Calculated properties

GGA-PBE gives orthorhombic In2AlNAs2(100) surface (Imm2) (3.8-Å-thick slab) an electron affinity (EA) of 4.19 eV.